Computed values

AuAg5 [Pmmm]
functional: DFT (LDA)
mean atomic volume: 16.2 Å³/atom

CaSrBa2S4 [P2/m]
functional: hybrid DFT (HSE06)
mean atomic volume: 29.0 Å³/atom